Computed values

tetragonal Ta₃Cr [P4/mmm], +1% equibiaxial strain in (100) by MS1 => calculated band gap 0.00 eV